Computed values

Crystal	Symmetry	Case	Theory	Remark	Result
β-Ga2O3	C2/m	Be on Ga's site next to Be on Ga's site, charge -1, spin 1/2, on the Ga site with 4 O at a mean 1.84 Å and the Ga site with 4 O at a mean 1.84 Å, about Cs symmetry	r2SCAN on HSE06 geometries	-	summed spin population Σρ(Be) -0.02 electrons; summed spin population Σρ(Ga) -0.01 electrons; summed spin population Σρ(O) 1.03 electrons
wurtzite GaN	-	manganese-beryllium pair ($\mathrm{Mn_{Ga}}$–$\mathrm{Be_{i}}$), charge +1, spin 5/2, about Cs symmetry	PBEsol on HSE06 geometries	-	summed spin population Σρ(Be) 0.03 electrons; summed spin population Σρ(Ga) 0.18 electrons; summed spin population Σρ(Mn) 4.27 electrons; summed spin population Σρ(N) 0.52 electrons
C	Fd-3m	Be on C's site next to a vacancy of C, charge +1, spin 1/2, about Cs symmetry	PBEsol on HSE06 geometries	may not be the lowest state of this charge	summed spin population Σρ(Be) 0.12 electrons; summed spin population Σρ(C) 0.88 electrons
Si-I	-	beryllium at a substitutional site (BeSi), charge -1, spin 1/2, about Cs symmetry	DFT-HSE06	probably depends on the cell's size	summed spin population Σρ(Be) 0.12 electrons; summed spin population Σρ(Si) 0.88 electrons
4H-CSi	-	beryllium-fluorine pair (BeSi–FC), 4H polytype, charge 0, spin 1/2, on the hexagonal site of Si and the quasi-cubic site of C, about C1 symmetry	DFT-HSE06	this charge is never the stable one	summed spin population Σρ(Be) 0.02 electrons; summed spin population Σρ(C) 0.20 electrons; summed spin population Σρ(F) 0.11 electrons; summed spin population Σρ(Si) 0.67 electrons